Calculated properties

compound & space group & measured & theory & enthalpy of formation [eV/atom] \\
\hline
Co1 Ni1 S4 Sn1 & Imma, No. 74 & - & r²SCAN+rVV10 & -0.51 \\
Sb7 Se13 Ta1 & R3m, No. 160 & - & r²SCAN+rVV10 & -0.27 \\
Ge2 Ru3 & P2/m, No. 10 & - & r2SCAN & -0.12 \\
Cu2 Hg1 O4 & P4$_{2}$/mmc, No. 131 & - & r²SCAN+rVV10 & -0.42 \\
Bi1 C1 Ga1 O5 & P2$_{1}$/c, No. 14 & - & r²SCAN+rVV10 & -1.70 \\
B2 Ru3 Ti1 & P6$_{3}$/mcm, No. 193 & - & r2SCAN & -0.34 \\
Pd3C2 & P-31m & - & r2SCAN & 0.18 \\
As1 Ca1 I1 Mg1 & P$\bar{3}$m1, No. 164 & - & HSE06 & -1.34 \\
N5 Nb2 Sr1 Ti1 & P4/nbm, No. 125 & - & r2SCAN & -1.25 \\
TiWO5 & P21/c & - & r2SCAN & -2.72 \\
triclinic bismuth nickelate & - & - & r²SCAN+U+rVV10 & -1.20 \\
C1 N2 Ti2 V1 & R3m, No. 160 & - & r2SCAN & -1.39 \\
lanthanum niobate (LaNbO$_{4}$) & P3$_{1}$21, No. 152 & - & r2SCAN & -3.22 \\
Al3 Cr1 Ru1 & Cmmm, No. 65 & - & r2SCAN & -0.45 \\
Ga3 P2 Rh1 & I$\bar{4}$m2, No. 119 & - & r²SCAN+rVV10 & -0.52 \\
As2 Se2 Te1 & R$\bar{3}$m, No. 166 & - & rev-vdW-DF2 & 0.01 \\
Ca3 O7 V2 & Cmc2$_{1}$, No. 36 & - & r²SCAN+U & -2.99 \\
Nb1 O8 Ta2 & P$\bar{1}$, No. 2 & - & r2SCAN & -2.79 \\
In1 N2 Sc2 & Pmmn, No. 59 & - & r2SCAN & -1.73 \\
Ag3 La1 O5 Sn1 & P2$_{1}$, No. 4 & - & r²SCAN+rVV10 & -1.56 \\
Cu2 S2 V1 & P$\bar{3}$m1, No. 164 & - & r²SCAN+rVV10 & -0.56 \\
O5 Ru1 Y2 & C2/m, No. 12 & - & r²SCAN+rVV10 & -2.92 \\
Ni2 O5 Y2 & P$\bar{1}$, No. 2 & - & r²SCAN+U & -2.64 \\
Th2Se3 & Pnma & formation enthalpy -936 kJ/mol, or -1.94 eV/atom (298 K, static bomb calorimetry) & r2SCAN & -1.95 \\
Cr1 F6 O3 Ru1 Tc1 & P3c1, No. 158 & - & r²SCAN+U & -2.25 \\
Al2 Ga1 Mn1 Ti4 & P4/mmm, No. 123 & - & r2SCAN & -0.38 \\
corundum-type chromium(III) oxide & - & formation enthalpy -1140 kJ/mol & HSE06 & -2.35 \\
Ba8 S2 Se5 & I4/mmm, No. 139 & - & r²SCANh & -2.25 \\
Fe1 Ge1 Mg1 & P4/nmm, No. 129 & - & r2SCAN & -0.17 \\
Au1 Ge1 La1 & P6$_{3}$mc, No. 186 & - & r2SCAN & -0.98 \\
Sc2Si2N4Se & Amm2 & - & r²SCAN+rVV10 & -1.56 \\
YTi3N5 & Pbcm & - & r2SCAN & -1.77 \\